{"formula": "[Ti(C3H2O4)(H2O)4]⁺ in aqueous solution", "case": "octahedral, doublet, ligand bound by 2 carboxyl O; ligand, in any protonation state: malonate", "xc": "ωB97M-V/SMD//B3LYP-D4 with 12 explicit outer waters", "total IAO charge of the explicit outer hydration shell [e]": 0.47}
{"formula": "[Ce(NO3)(H2O)7]2+ in water", "case": "capped square antiprismatic, doublet, ligand bound by 2 O; ligand, in any protonation state: nitrate", "xc": "ωB97M-V/SMD//B3LYP-D4 with 12 explicit outer waters", "total IAO charge of the explicit outer hydration shell [e]": 0.63}